{"compound": "3C-silicon carbide", "space_group": "F-43m, No. 216", "system": "Ge-on-Si substitution, lowest-energy configuration for each charge state", "method": "DD-r²SCAN", "remark": "not checked against measurements", "diagonal component of the isotropic elastic dipole tensor, P_11 = P_22 = P_33 (charge state 0, positive for lattice expansion) [eV]": 4.3}
{"compound": "amorphous Si3N4 with 4.3 NH2 and 4.3 NH per nm²", "system": "reaction N-H* + CoCp(CO)2 → N-Co(CO)2* + CpH (CoCp(CO)2 = dicarbonyl(cyclopentadienyl)cobalt), 1.16 nm² cell", "method": "rev-vdW-DF2//r²SCAN+rVV10", "remark": "r2SCAN+rVV10 missed its lab check on barriers; its edge-sharing tetrahedra may be unusually reactive; one patch of a glass that a learned potential made; the slab has a lower form", "barrier height measured from the adsorbed state [eV]": 1.70, "ΔE‡ relative to the separated reactants [eV]": 1.05}
{"compound": "Si2ON2", "space_group": "Cmc21", "system": "Nb on Si's site", "method": "DFT (r2SCAN)", "remark": "this charge state isn't settled", "minimum Nb–O interatomic distance in charge state -3 [Å]": 1.76, "Nb off-site displacement, q = -3 [Å]": 0.77}
{"compound": "amorphous In-Ga-Zn-O (In:Ga:Zn = 1:1:2)", "system": "O atom (neighbours Zn at 1.95 Å (which has 4 O), Ga at 1.98 Å (5 O), Zn at 2.08 Å (4 O), In at 2.48 Å (6 O)), undefected host, quenched structure no. 6", "method": "HSE06 ΔSCF on r²SCAN geometries", "remark": "not checked against measurements; a learned potential made the glass", "O 1s chemical shift in binding energy, referenced to the average of all O sites in the defect-free film [eV]": -0.37}
{"compound": "ZrO2/SiO2 on a (001)-oriented silicon substrate", "system": "O atom (bonded to 4 Zr at 2.04 to 2.79 Å; 0.6 Å into the amorphous ZrO2 from the SiO2/ZrO2 interface nearest the channel's upper face) in a stack", "method": "PBEsol ΔSCF on HSE06 geometries", "remark": "atoms' shifts narrowly missed their lab check; one small model of the interface; a final state kept from drawing electrons into an empty level; includes this model's interface dipole", "O 1s XPS chemical shift referenced to the mean line in the interior of the amorphous SiO2 above the channel [eV]": -1.00, "initial-state term of the O 1s XPS chemical shift, measured from the mean peak position within the amorphous SiO2 layer on the upper channel surface [eV]": 0.31, "O 1s CLS, final-state part (ref. mean line inside a-SiO2 on top channel face) [eV]": -1.31}
{"compound": "gaseous HfCl", "system": "name: hafnium monochloride", "method": "ωB97M-V//ωB97X-D3(BJ)", "remark": "not checked against measurements; includes a large, rough spin-orbit shift", "adiabatic electron affinity [eV]": 0.33, "vertical electron detachment energy of the anion [eV]": 0.44}
{"compound": "clean (100)-oriented TiN surface", "system": "reaction toluidine → C7H8N* + H* (by C-H scission, with the H going to the surface's N; toluidine = p-toluidine), supercell area of 1.16 nm²", "method": "r²SCAN+rVV10", "H–N separation at the saddle point for the bond that forms [Å]": 1.25, "C–H separation at the saddle point for the bond that breaks [Å]": 1.55, "lower bound on ν_imag of the transition state [1/cm]": 1232}
{"compound": "(111) surface of aluminum carrying 0.9 I per nm² on the terrace", "system": "etch step *AlI2 + *I → AlI3(g) (the Al is an adatom, and takes I from the terrace), cell area 1.10 nm²", "method": "transition-state theory on RPBE//r²SCAN+rVV10", "remark": "not checked against measurements; a higher saddle may lie on the way; the products lie above the transition state", "log10 of the rate constant of the barrier-crossing step at 25 °C, with k in s⁻¹": 11.3, "log10 of the rate constant of the barrier-crossing step at 250 °C, with k in s⁻¹": 11.7, "log10 of the rate constant of the barrier-crossing step at 600 °C, with k in s⁻¹": 11.9}
{"compound": "pseudomorphic Al0.25Ga0.75As on GaAs(001)", "system": "mean line of the regular Ga atoms inside the Al0.25Ga0.75As in a stack", "method": "PBEsol ΔSCF on HSE06 geometries", "remark": "one small model of the interface; the alloy is an ordered stand-in; includes this model's interface dipole", "Ga 2p XPS peak shift toward higher binding energy from the average position inside the GaAs [eV]": 0.04}
{"compound": "0.25 ML O(hcp)/Ru(0001)-(2×2)", "system": "O atom (bonded to H and S; donating an H bond to O) of intact adsorbed MeSO3H, θ = 0.99 nm⁻²", "method": "RPBE ΔSCF on r²SCAN+rVV10 geometries", "remark": "not checked against measurements; at best metastable, as a reacted form is lower", "core-level O 1s binding-energy shift (relative to O bonded to H and S in gaseous MeSO3H, after adding the adsorbate-free surface's work function) [eV]": -2.08}
{"compound": "amorphous SiO2 of low density", "system": "one CO2 molecule, at one cell's bottleneck, centred 3.01 Å from the nearest atom of the undisturbed glass, closest contact C to O 3.00 Å", "method": "transition-state theory on r²SCAN+rVV10", "remark": "not checked against measurements; the glass is a bond-switching model; may hold only below about 10^4 Pa; what the saddle joins is unconfirmed; a lower path may be missing; the top is approximate, as no saddle converged; uncertain by an order of magnitude or more; a real film may be far more permeable", "log10 permeability coefficient (mol m⁻¹ s⁻¹ Pa⁻¹) for that cell at 25 °C, dilute gas": -9.9}
{"compound": "gas-phase reaction TeMe → Te + Me", "method": "a collision-limit estimate on PBE0-D3(BJ)", "remark": "not checked against measurements; spin-orbit coupling is treated only roughly", "maximum possible log10 k∞ at 200 °C, k∞ in s⁻¹": -9.5, "maximum possible log10 k∞ at 300 °C, k∞ in s⁻¹": -5.0, "maximum possible log10 k∞ at 400 °C, k∞ in s⁻¹": -1.9}
{"compound": "fourth transition state in the aqueous cleavage of the Si-N bond of Si(NH2)2F-N(SiH3)2 (a cluster model of silicon nitride) by H3PO4", "system": "3 further explicit waters, etchant at 1 mol/L, associative path; at this point: H transfer", "method": "ωB97M-V/SMD//B3LYP-D4", "WBI(Si–N_leaving)": 0.63, "IAO atomic charge at the Si centre [e]": 1.79, "charge of the departing N atom in the intrinsic atomic orbital basis [e]": -1.32}
{"compound": "NbRuP", "space_group": "Pnma, No. 62", "system": "r²SCAN geometry, b < a < c setting", "method": "HSE06 + Boltzmann transport with a constant mean free path", "remark": "not checked against measurements", "transverse orbital magnetoresistance ratio averaged over three axes for field times mean free path of 100 T nm [%]": 1.9, "transverse orbital magnetoresistance ratio averaged over three axes for field times mean free path of 1000 T nm [%]": 73, "ordinary (orbital) longitudinal magnetoresistance averaged over three axes at a field–mean-free-path product of 100 T nm [%]": 0.56, "ordinary (orbital) longitudinal magnetoresistance averaged over three axes at a field–mean-free-path product of 1000 T nm [%]": 11}
{"compound": "bare W(110)", "system": "reaction Mo(CO)6 → Mo(CO)5* + CO* at a full inhibitor layer of trichloro(propyl)silane (bound by Si(nPr)Cl3 → SiC3H7* + 3 Cl*; 1.3 per nm²), 1.48 nm² cell", "method": "optB88-vdW//r²SCAN+rVV10", "remark": "not checked against measurements; the inhibitors move aside, over an unknown barrier", "E(adsorbed products) − E(separated reactants) [eV]": -2.88}
{"compound": "zinc-blende GeSi", "space_group": "F-43m", "system": "Er on Si's site", "method": "hybrid DFT (HSE06)", "remark": "not converged with the cell's size; a charge may not be stable; not checked against measurements; 4f levels left out", "transition level ε(+/0) measured from the VBM [eV]": 0.22, "transition level ε(+/0) measured down from the CBM [eV]": 0.87, "transition level ε(0/−) measured from the VBM [eV]": 0.38, "transition level ε(0/−) measured down from the CBM [eV]": 0.71}